Calculated properties

crystal; symmetry; case; functional; remark; result
AlH2(acac) adsorbed on Al/Cu-terminated θ-CuAl2(101); -; acac: acetylacetonate; rev-vdW-DF2; -; "d_min(Al–Cu), adsorbate Al to surface Cu 2.48 Å; shortest Al(adsorbate)–Al(surface) bond length 3.05 Å; d_min(C–Al), adsorbate C to surface Al 2.11 Å; d_min(O–Al), adsorbate O to surface Al 1.92 Å; d_min(H–Cu), adsorbate H to surface Cu 1.60 Å; longest carbon-carbon bond length in the adsorbate 1.52 Å"
freestanding (001)-oriented HfO2 thin film 6 cation layers thick, cut from the ferroelectric orthorhombic Pca2_1 phase; -; polar axis c, 1×2 cell, with 2 × (OH⁻ added on the positive face and H⁺ added on the negative face), doped with 2 N for O and 1 O vacancy per 52 Å² cell, dopants in the outermost cation layer at the polarization's positive face; r²SCAN+rVV10; "not checked against measurements; includes a lasting rearrangement of the host"; "mean N–cation coordination number 4; average length of the bonds formed by nitrogen 2.170 Å; mean net atomic charge of N from Bader analysis -1.69 e; mean number of cations bound to NH2 2; mean bond length of NH2 2.27 Å; mean Bader charge of NH2 -0.61 e"
reaction H2* → 2 H* on Al-terminated RuAl(100) precovered with 3.7 N(CH3)2 per nm²; -; 1.07 nm² of surface per periodic cell; optB88-vdW//rev-vdW-DF2; "not checked against measurements; the layer rearranges into a lower form than its reference; the layer has a lower arrangement that the search missed"; ΔE_rxn (species adsorbed separately) -0.28 eV
surface decomposition of Al(CH3)3Cl* to Al(CH3)3* + Cl* on the Al termination of Ni2Al3(10-11); -; -; harmonic transition-state theory on RPBE//rev-vdW-DF2; "the saddle has no imaginary mode on a rigid slab; an earlier saddle may be higher"; "log10 of the forward rate constant in s⁻¹ at 200 °C 6.3; log10 of the forward rate constant in s⁻¹ at 300 °C 7.2; log10 of the forward rate constant in s⁻¹ at 400 °C 7.8; log10 k_b (s⁻¹ per site, unit coverages) at 300 °C 5.4"
Cu on the Si site at the Si-terminated CoSi2(111)/Si-terminated 3C-SiC(111) coincidence interface; -; substituting at the most open Si lattice site, areal density one solute per 1.10 nm², 9:13 cell matching, rotation angle 13.9°, SiC in-plane strains of 1.5% and 1.5%; r2SCAN meta-GGA; "not checked against measurements; an idealized interface, with no sites tried inside the SiC"; bulk-to-segregation-site energy difference for the solute, substitutional in bulk CoSi2 as reference (negative = exothermic segregation) 0.06 eV
zinc-blende ZnSe; F-43m; Ge atom occupying a Zn lattice site, neutral charge state, defect density 1×10²⁰ cm⁻³; r²SCAN + T-matrix and Boltzmann transport; this method missed its lab check; "lattice contribution to the thermal conductivity at 200 K 14.0 W/mK; lattice contribution to the thermal conductivity at 400 K 7.89 W/mK; lattice contribution to the thermal conductivity at 600 K 5.39 W/mK"
the first transition state in the aqueous cleavage of the Ge-Ge bond of GeH2(OH)-GeH3 (a cluster model of germanium) by OH⁻ with N(CH3)4⁺; -; "3 further explicit waters, etchant at 1 mol/L, its parts already together, associative path; at this point: Ge-O forms and H transfer"; ωB97M-V/SMD//B3LYP-D4; -; "bond order (Wiberg) of the Ge–Ge linkage to the departing fragment 0.97; central Ge atomic charge (IAO) 0.69 e; charge of the departing Ge atom in the intrinsic atomic orbital basis 0.24 e; Wiberg index of the developing Ge···O bond 0.14"
gaseous ZnClI; -; name: chloroiodozinc; G0W0@ωB97X-D3(BJ)//ωB97X-D3(BJ); -; binding energy of occupied level 1 counted down from the HOMO, degenerate levels counted once 10.3 eV